Crystal, Space group, Functional, Result
RbCdVF6, Imma, r²SCAN+U, m*_DOS (electrons) 24 m_e; CB effective density of states at 300 K 2.9e+21 cm^-3; energy distance to the next-lowest conduction band with the same spin orientation 0.00 eV; effective mass of a hole (m*h) 7.4 m_e; hole density-of-states effective mass 7.8 m_e; Nv at 300 K 5.5e+20 cm^-3
Rb2TcIBr5, I4mm, r²SCAN+rVV10, m*_DOS (electrons) 2.9 m_e; CB effective density of states at 300 K 1.3e+20 cm^-3; energy distance to the next-lowest conduction band with the same spin orientation 0.07 eV; effective mass of a hole (m*h) 1.2 m_e; hole density-of-states effective mass 2.9 m_e; Nv at 300 K 1.2e+20 cm^-3
Ra3In2O6, I4/mmm, r²SCAN, m*_DOS (electrons) 0.30 m_e; CB effective density of states at 300 K 4.2e+18 cm^-3; gap to the next-higher conduction band 1.41 eV; effective mass of a hole (m*h) 1.2 m_e; hole density-of-states effective mass 2.7 m_e; Nv at 300 K 1.1e+20 cm^-3
C18H20N2S2, P-1, r²SCAN+rVV10, m*_DOS (electrons) 4.9 m_e; CB effective density of states at 300 K 2.7e+20 cm^-3; gap to the next-higher conduction band 0.11 eV; effective mass of a hole (m*h) 2.5 m_e; hole density-of-states effective mass 2.4 m_e; Nv at 300 K 9.4e+19 cm^-3
TlSrTbBr6, P-31c, r²SCAN+rVV10, m*_DOS (electrons) 2.7 m_e; CB effective density of states at 300 K 1.1e+20 cm^-3; gap to the next-higher conduction band 0.04 eV; effective mass of a hole (m*h) 0.79 m_e; hole density-of-states effective mass 0.76 m_e; Nv at 300 K 1.7e+19 cm^-3
Rb2CaHgF6, Fm-3m, r²SCAN, m*_DOS (electrons) 0.70 m_e; CB effective density of states at 300 K 1.5e+19 cm^-3; gap to the next-higher conduction band 4.05 eV; effective mass of a hole (m*h) 2.3 m_e; hole density-of-states effective mass 16 m_e; Nv at 300 K 1.5e+21 cm^-3
K2SrCdP2, Pmc21, r²SCAN+rVV10, m*_DOS (electrons) 0.19 m_e; CB effective density of states at 300 K 2.1e+18 cm^-3; gap to the next-higher conduction band 1.17 eV; effective mass of a hole (m*h) 1.2 m_e; hole density-of-states effective mass 2.3 m_e; Nv at 300 K 8.9e+19 cm^-3
C10H17O2PS, C2, r²SCAN+rVV10, m*_DOS (electrons) 2.5 m_e; CB effective density of states at 300 K 1e+20 cm^-3; gap to the next-higher conduction band 0.26 eV; effective mass of a hole (m*h) 12 m_e; hole density-of-states effective mass 10 m_e; Nv at 300 K 8.5e+20 cm^-3
C12H18Cl3NO2Si2Ti, P-1, r²SCAN+rVV10, m*_DOS (electrons) 16 m_e; CB effective density of states at 300 K 1.7e+21 cm^-3; gap to the next-higher conduction band 0.02 eV; effective mass of a hole (m*h) 27 m_e; hole density-of-states effective mass 11 m_e; Nv at 300 K 8.8e+20 cm^-3
wurtzite-stannite Cu2HgGeS4, Pmn2_1, r²SCAN, m*_DOS (electrons) 0.10 m_e; CB effective density of states at 300 K 8.3e+17 cm^-3; gap to the next-higher conduction band 0.65 eV; effective mass of a hole (m*h) 1.1 m_e; hole density-of-states effective mass 1.3 m_e; Nv at 300 K 3.8e+19 cm^-3
Na3In(PO4)2, C2/m, r²SCAN, m*_DOS (electrons) 0.54 m_e; CB effective density of states at 300 K 9.8e+18 cm^-3; gap to the next-higher conduction band 3.02 eV; effective mass of a hole (m*h) 2.3 m_e; hole density-of-states effective mass 2.4 m_e; Nv at 300 K 9.4e+19 cm^-3
Ba2InOsO6, Fm-3m, r²SCAN, m*_DOS (electrons) 3.0 m_e; CB effective density of states at 300 K 1.3e+20 cm^-3; energy distance to the next-lowest conduction band with the same spin orientation 0.22 eV; effective mass of a hole (m*h) 2.0 m_e; hole density-of-states effective mass 3.1 m_e; Nv at 300 K 1.4e+20 cm^-3
SnSeS, P6_3mc, r²SCAN+rVV10, m*_DOS (electrons) 0.81 m_e; CB effective density of states at 300 K 1.8e+19 cm^-3; gap to the next-higher conduction band 0.38 eV; effective mass of a hole (m*h) 1.8 m_e; hole density-of-states effective mass 6.0 m_e; Nv at 300 K 3.7e+20 cm^-3
AgSn4(PO4)6, P-1, r²SCAN, m*_DOS (electrons) 2.8 m_e; CB effective density of states at 300 K 1.2e+20 cm^-3; energy distance to the next-lowest conduction band with the same spin orientation 4.32 eV; opposite-spin CB edge relative to the overall CB minimum 4.02 eV; effective mass of a hole (m*h) 6.7 m_e; hole density-of-states effective mass 4.2 m_e
C5H3BrN2S, P21/c, r²SCAN+rVV10, m*_DOS (electrons) 7.3 m_e; CB effective density of states at 300 K 4.9e+20 cm^-3; gap to the next-higher conduction band 0.00 eV; effective mass of a hole (m*h) 8.5 m_e; hole density-of-states effective mass 11 m_e; Nv at 300 K 9e+20 cm^-3
CsAuSiS3, C2/m, r²SCAN+rVV10, m*_DOS (electrons) 0.77 m_e; CB effective density of states at 300 K 1.7e+19 cm^-3; gap to the next-higher conduction band 0.57 eV; effective mass of a hole (m*h) 1.1 m_e; hole density-of-states effective mass 1.1 m_e; Nv at 300 K 2.7e+19 cm^-3
Ba2SrMoO6, C2/m, r²SCAN, m*_DOS (electrons) 1.3 m_e; CB effective density of states at 300 K 3.6e+19 cm^-3; gap to the next-higher conduction band 0.68 eV; effective mass of a hole (m*h) 3.2 m_e; hole density-of-states effective mass 3.8 m_e; Nv at 300 K 1.8e+20 cm^-3
Tl3Ce3NpSe8, R-3m, r²SCAN+rVV10, m*_DOS (electrons) 7.8 m_e; CB effective density of states at 300 K 5.4e+20 cm^-3; energy distance to the next-lowest conduction band with the same spin orientation 0.01 eV; opposite-spin CB edge relative to the overall CB minimum 0.85 eV; hole density-of-states effective mass 22 m_e; Nv at 300 K 2.5e+21 cm^-3
zinc nitride fluoride, I-42d, r²SCAN, m*_DOS (electrons) 0.22 m_e; CB effective density of states at 300 K 2.6e+18 cm^-3; gap to the next-higher conduction band 3.30 eV; effective mass of a hole (m*h) 2.7 m_e; hole density-of-states effective mass 11 m_e; Nv at 300 K 8.8e+20 cm^-3
Cd5TeS4, I-4m2, r²SCAN+rVV10, m*_DOS (electrons) 0.13 m_e; CB effective density of states at 300 K 1.2e+18 cm^-3; gap to the next-higher conduction band 1.68 eV; effective mass of a hole (m*h) 0.62 m_e; hole density-of-states effective mass 5.2 m_e; Nv at 300 K 3e+20 cm^-3
BaHf(AsO4)2, C2/m, r²SCAN, m*_DOS (electrons) 0.88 m_e; CB effective density of states at 300 K 2.1e+19 cm^-3; gap to the next-higher conduction band 0.79 eV; effective mass of a hole (m*h) 3.6 m_e; hole density-of-states effective mass 6.2 m_e; Nv at 300 K 3.9e+20 cm^-3
Ba4CaH10, R-3m, r²SCAN, m*_DOS (electrons) 1.2 m_e; CB effective density of states at 300 K 3.5e+19 cm^-3; gap to the next-higher conduction band 0.28 eV; effective mass of a hole (m*h) 0.75 m_e; hole density-of-states effective mass 0.70 m_e; Nv at 300 K 1.5e+19 cm^-3
Ba2PtSnO6, R-3m, r²SCAN, m*_DOS (electrons) 2.3 m_e; CB effective density of states at 300 K 8.8e+19 cm^-3; gap to the next-higher conduction band 1.23 eV; effective mass of a hole (m*h) 4.0 m_e; hole density-of-states effective mass 8.9 m_e; Nv at 300 K 6.6e+20 cm^-3
Ho3Tm5N8, R-3m, r²SCAN, m*_DOS (electrons) 0.56 m_e; CB effective density of states at 300 K 1e+19 cm^-3; gap to the next-higher conduction band 0.00 eV; effective mass of a hole (m*h) 0.47 m_e; hole density-of-states effective mass 1.2 m_e; Nv at 300 K 3.1e+19 cm^-3